DFT results

* BaYPdNiO$_5$ (P4mm), 5 GPa: DFT (PBEsol) volume 12.3 A^3/atom
* RbAu$_2$As (Cmcm): DFT (r2SCAN) effective mass of electrons 0.20 m_0